Simulation summary

[DFT-r2SCAN] low-density a-InGaZnO4 (ρ = 4.75 g/cm³), O atom (bonded to 1 In, 1 Ga and 1 Zn; to 2 In, 1 Ga and 1 Zn without the defect; 3.52 Å from the defect) at interstitial H (charge -1; as a hydroxyl; nearest metals Ga at 2.3 Å, In at 2.6 Å, Zn at 3.0 Å, Ga at 3.1 Å and In at 3.1 Å) (remark: not checked against measurements; a learned potential made the glass; metals trap two of the electrons, and in HSE06 such forms are almost never as stable as charge +1; without the cell's charged background, about 0.2 eV higher per unit of positive charge; with the core hole its sign may differ): initial-state O 1s binding-energy shift (relative to its element's mean in the defect-free film) = 0.01 eV, initial-state O 1s binding-energy shift (relative to the same atom without the defect) = -0.78 eV
[DFT-r2SCAN] TiN (Fm-3m), Nb replacing Ti at the peak of the γ-surface path for a 1/2[1-10] displacement on (110) (remark: not checked against measurements): segregation energy (on the site nearest the fault plane, negative if bound) = -0.142 eV
[ωB97M-V//ωB97X-D3(BJ)] the gas-phase ion-pair formation e⁻ + nPrCOOH → CH2C(O)OH⁻ + C2H5⁺ + e⁻, parent molecule: butyric acid (remark: not checked against measurements): thermochemical threshold energy at 0 K = 9.86 eV
[transition-state theory on optB88-vdW//r2SCAN+rVV10] clean (0001) facet of Ru, dichlorobis(cyclopentadienyl)hafnium adsorbed on a full inhibitor layer of butanethiol (bound by BuSH → C4H9S* + ½ H2; 5.7 per nm²), less one molecule per cell,, 1.57 nm² supercell, gas pressure 10 Pa (remark: not checked against measurements; with estimated vibrations): log10 of the equilibrium fractional coverage by the intact molecule, ignoring reactions (250 °C) = -6.8
[harmonic transition-state theory on RPBE//rev-vdW-DF2] reaction TaCp(CO)4* → Ta(CO)4* + (Cp)* on Si-terminated TaSi2(10-12) (remark: the surface itself rearranges; DFT didn't follow the whole path): log10 of the backward rate constant in s⁻¹ (300 °C, per site at unit coverages) = -4.0, log10 of the reaction probability per collision from the gas (300 °C) = -24.8
[r2SCAN+rVV10] clean (111) facet of Cu, reaction AlMe3 → C3H8Al* + H* (by C-H scission; AlMe3 = trimethylaluminium) at a full inhibitor layer of butanethiol (bound by BuSH → C4H9S* + ½ H2; 6.1 per nm²), less one molecule per cell,, simulation cell cross-section 1.48 nm² (remark: an unconfirmed saddle): Bader charge of the reacting Cu atom at the transition state = 0.15 e, Bader charge of the reacting C atom at the transition state = -0.89 e, Bader charge of the reacting H atom at the transition state = -0.08 e
[B3LYP-D4/C-PCM with 12 explicit outer waters] [Cu(C6H5O)(H2O)5]⁺ in aqueous solution, octahedral, doublet, ligand bound by 1 phenolic O; ligand, in any protonation state: phenolate: mean bond length from Cu to the ligand's phenolic O = 1.979 Å, mean bond length from Cu to water = 2.212 Å, number of hydrogen bonds donated to the outer waters = 10, number of hydrogen bonds accepted from the outer waters = 5
[PBEsol on r2SCAN+rVV10 geometries] ferroelectric Pca2_1 Hf0.5Zr0.5O2(001) film sandwiched between Ta-terminated TaN(111) electrodes under short-circuit conditions, 6 cation monolayers, chemically ordered, rocksalt TaN epitaxially strained to the ferroelectric, atomically sharp interfaces, monodomain, P referenced to the Fm-3m fluorite phase (remark: the same calculation in HSE06 missed its lab check; the film is so thin that its interfaces distort its middle; an electrode reconstructed): electron barrier (interface that the polarization points away from) = 0.88 eV, electron barrier (interface that the polarization points toward) = 1.40 eV, hole barrier (interface that the polarization points away from) = 3.22 eV, hole barrier (interface that the polarization points toward) = 2.70 eV
[a collision-limit estimate on ωB97M(2)//PBE0-D3(BJ) with Lindemann falloff] gas-phase reaction WOI → WI + O (remark: not checked against measurements): log10 of an upper bound on the rate constant in s⁻¹ (300 °C, in 100 Pa of N2) = -57.0
[RPBE on r2SCAN+rVV10 geometries] single Zr atom on free-standing ML h-BN with an B-rich 5-7 tilt grain boundary (B-B bonds, misorientation 21.8°) (remark: the same calculation in r2SCAN+rVV10 missed its lab check): binding energy (at its deepest site, against the free atom, positive if bound) = 1.42 eV, energy relative to the free atom (at the transition state for passing through) = 1.50 eV, energy relative to an adatom on the pristine sheet (at its deepest site) = -0.95 eV, energy relative to an adatom on the pristine sheet (at the transition state for passing through) = 1.97 eV
[PBEsol on rescaled r2SCAN geometries] PtAl2 (Fm-3m), C trapped at a vacancy of Al, C next to 4 Al and 1 Pt, host Pt displaced off the lattice sites, including the vacancy's formation, C taken from diamond, removed Al referred to the pure element (remark: not checked against measurements): solution energy (without zero-point energy) = 4.08 eV
[RPBE//rev-vdW-DF2] the reaction HF* → F* + H* on Si-terminated Mo5Si3(110): activation barrier from the adsorbed reactant = 0.56 eV, energy of the transition state relative to the gas-phase reactant = 0.50 eV